monoclinic HfO$_{2}$, C$_{O}$-Mg$_{Hf}$ complex, C1-symmetric defect at the 3-fold O site, q = -2; HSE06 at r2SCAN's lattice; d(C–O) at the defect 1.561 angstrom
alpha-quartz SiO$_{2}$ (space group P3$_{2}$21), C$_{Si}$-K$_{i}$ complex, C1 geometry, q = 0; HSE06 at r2SCAN's lattice; smallest bond length r(C–O) at the defect centre 1.318 angstrom
Ru(0001) with a quarter monolayer of atomic oxygen adsorbed at hcp hollows in a (2×2) arrangement, C atom (in C8H10O2Ru; bonded to O and Ru, and to 3 Ru of the surface; one of 2 alike) of the adsorbed product of the step Ru(dmbd)(CO)3 → Ru(dmbd)(CO)2* + CO* (dmbd = 2,3-dimethylbutadiene), at a coverage of 0.99/nm²; r2SCAN+rVV10 (remark: the product may have lower forms); length of the C–O bond 1.24 angstrom; length of the C–Ru bond 1.96 angstrom; shortest C–Ru bond length to the surface 2.18 angstrom; d$_{max}$(C–Ru) to the surface 2.26 angstrom; z coordinate relative to the highest non-hydrogen atom of the slab without adsorbate 0.5 angstrom